Simulation summary

With transition-state theory on r2SCAN+rVV10, we obtain for the reaction O-H* + Ru(EtCp)(dmpd) → O-Ru(EtCp)* + Hdmpd (Ru(EtCp)(dmpd) = (2,4-dimethylpentadienyl)(ethylcyclopentadienyl)ruthenium) at a full inhibitor layer of (dimethylamino)trimethylsilane (bound by SiMe3(NMe2) + H* → SiC3H9* + C2H7N; 0.7 per nm²) on methylated a-SiO₂ (SiOCH model) with 2.8 Si-CH₃ and 1.4 OH per nm² (1.45 nm² cell, gas at 10 Pa) (remark: not checked against measurements; one patch of a glass that a learned potential made; the slab may have a lower form; with estimated vibrations) an Arrhenius-form activation energy for release of the gaseous product from the surface at 250 °C of 1.56 eV, a log10 of the prefactor of desorption of the gaseous product in s⁻¹ at 250 °C of 19.7 and a log10(k_des/s⁻¹) of the gaseous product at 250 °C of 4.7.